HSE06 hybrid DFT gives Tl$_2$RbCO$_3$F (space group No. 11) a mean distance from Tl to its 8 nearest neighbours of 2.996 Å and a mean distance from Rb to its 8 nearest neighbours of 3.062 Å.